According to r2SCAN+D4, monoclinic TaTeSe (Cm) has a net magnetization of 0.0 μB/atom.